DFT results

Crystal	Case	Functional	Remark	Result
ZnTe	Ni substituting for Zn (NiZn), most stable configuration of each charge state	DFT-r2SCAN	not checked against measurements	relaxation volume for q = -1, E_F at the VBM -10.1 Å3; relaxation volume at charge -1, Fermi level at the bottom of the conduction band -26.2 Å3; sensitivity of the defect formation energy to biaxial tensile strain in the (001) plane, charge state -1, electron chemical potential at the VBM 29 meV/%; dE_f/dε for uniaxial stress ∥ [110] (ε > 0 in tension, q = -1, E_F = E_VBM, min. over orientations) 6 meV/%; formation energy change per unit tensile strain under [110] uniaxial stress, highest value over orientations, q = -1, E_F at the valence band maximum 22 meV/%
amorphous InGaZnO_x (In/Ga/Zn molar ratio 1/1/2)	O atom (bonded to 2 Ga and 1 Zn; to 1 Ga and 2 Zn without the defect; 3.23 Å from the defect) at an O vacancy with one H 2.2 Å away (charge -1; as H on metal; the missing O was bonded to 2 Ga and 1 Zn; the metals nearest to the vacant site are Ga at 1.6 Å, Zn at 1.7 Å, Ga at 2.7 Å, Zn at 3.1 Å and Zn at 3.2 Å)	HSE06 on r²SCAN geometries	such values missed their lab check; a learned potential made the glass; metals trap two of the electrons, and in HSE06 such forms are almost never as stable as charge +1; includes a lasting rearrangement of the glass	nuclear quadrupole coupling constant C_Q of ¹⁷O 5.78 MHz